First-principles data

* reactant complex of the gas-phase oxidative addition NbHCp2 + Si2H6 → NbH(SiH3)2Cp2, spin triplet: PW6B95-D3(BJ)//ωB97X-D3(BJ) (remark: not checked against measurements) ΔH_298 with respect to the isolated reactants -18.3 kJ mol⁻¹